Computed values

S7 Ta1 Te1 W3 (P1, triclinic), Br$_{S}$ (site 3 of 7), 1 of 14 replaced
functional: r²SCAN+rVV10
remark: doubtful: it includes the strain energy of another functional's geometry
energy of substitution: 0.18 eV

Al5 Cu2 Ni3 (Cmmm, orthorhombic)
functional: DFT-r2SCAN
E$_{form}$: -0.52 eV atom⁻¹

Mo1 Pt5 Ta2 (Cmmm, orthorhombic)
functional: DFT-PBEsol
D(E) averaged from about 0.4 eV below to about 0.4 eV above E$_{F}$: 0.580 states/eV per atom
enthalpy of mixing ΔH$_{mix}$ from the Cmmm end members Mo$_{3}$Pt$_{5}$ and Ta$_{3}$Pt$_{5}$: -112.6 meV atom⁻¹

CrB-type HfAl(110) surface (Cmcm, orthorhombic), 12.3 Å thick
functional: vdW-DF-cx
D(E) averaged from about 0.2 eV below to about 0.2 eV above E$_{F}$: 0.926 states/eV per atom